DFT-PBEsol predicts that a film with its surfaces parallel to the (110) planes of ordered AlP0.5As0.5 (~8 Å thick, outermost As replaced by Sb) has an E_vac − E_VBM of 5.34 eV. DFT-r2SCAN gives the (11-20) surface of RbLi2InCl6 (space group R-3, #148) (t_film = 12.7 Å) an E_vac − E_VBM of 7.61 eV. DFT-r2SCAN predicts that the (001) surface of wolframite-type FeVO4 (space group P2/c) (9.5 Å film) (remark: not the ground state) has an E_vac − E_VBM of 6.82 eV. DFT (LDA) gives the (001) surface of RbHgBr3 (space group C2/m) (15.3 Å film) an E_vac − E_VBM of 6.42 eV. DFT-HSE06 gives the (100) surface of ordered Mg0.5Cd0.5S (space group Pna2_1, #33) (t_film = 3.5 Å) an E_vac − E_VBM of 6.74 eV. DFT-r2SCAN predicts that the (010) surface of SrMnZrN3 (space group P2_1/m, #11) (t_film = 9.9 Å) (remark: doubtful) has an E_vac − E_VBM of 2.98 eV. r2SCAN+D3(BJ) gives the (010) surface of GaTaO4 (space group Pbcn, #60) (t_film = 5.8 Å) an E_vac − E_VBM of 7.85 eV. rVV10 gives a nanosheet of TaWReS6 (space group Cm, #8) (3-layer) (remark: doubtful) an E_vac − E_VBM of 5.27 eV.